monoclinic SnTaNbO₆ (tin tantalum niobium oxide) in Cm, No. 8 by HSE -> theoretical E_g 3.34 eV
trigonal VMn₃In₂C₂ (vanadium manganese indium carbide) in P3m1, No. 156 by GGA-PBEsol -> magnetic moment 0.67 μB/atom
orthorhombic YSc₄InN₆ (yttrium scandium indium nitride) in Pmmm, No. 47 by GGA-PBEsol (remark: without LO-TO splitting) -> highest optical phonon frequency at Γ 632 cm⁻¹
monoclinic CsCdAs (cesium cadmium arsenide) in C2/m, No. 12 by LDA -> electron effective mass 0.14 m_0